According to r2SCAN+rVV10, HfMnSb2 [P-3m1] has a formation energy of -0.4 eV per atom.
At the r2SCAN+rVV10 level, orthorhombic Br₆Ca₂InK [Amm2] shows a formation energy of -1.9 eV per atom.
At the r2SCAN+rVV10 level, trigonal AsCd₃I₃ [P3m1] shows a formation energy of -0.5 eV per atom.
At the r2SCAN+rVV10 level, rhombohedral BH₇K₄ [R3m] shows a formation energy of -0.4 eV per atom.
At the HSE06 hybrid DFT level, hexagonal As₃Ba₂CuZn₂ [P6₃/mmc] shows a formation energy of -0.8 eV per atom.
At the r2SCAN meta-GGA level, monoclinic MgS₇Y₄ [Cm] shows a formation energy of -2.3 eV per atom.
At the r2SCAN meta-GGA level, tetragonal ordered SrHf₀.₅Zr₀.₅O₃ [I4/m] shows a formation energy of -3.6 eV per atom.
According to r2SCAN+U, tetragonal cobalt chloride (CoCl₂) [I4̄2d] has a formation energy of -1.0 eV per atom. As measured, CoCl2 (R-3m) has a formation enthalpy of -76.9 kcal/mol (298 K).
According to r2SCAN meta-GGA, cubic Ga₁₂PtSc₄ [Im3̄m] has a formation energy of -0.6 eV per atom.
At the r2SCAN+U level, orthorhombic sodium manganate (Na₂MnO₄) [Fddd] shows a formation energy of -1.6 eV per atom. In the lab, Na2MnO4 (phase not stated) shows a formation enthalpy of -1156 kJ/mol (298 K).
At the r2SCAN+U level, tetragonal CoCsO₂ [I4̄2d] shows a formation energy of -1.4 eV per atom.
At the r2SCAN meta-GGA level, tetragonal BaCo₂S₄ [I4/m] shows a formation energy of -0.9 eV per atom.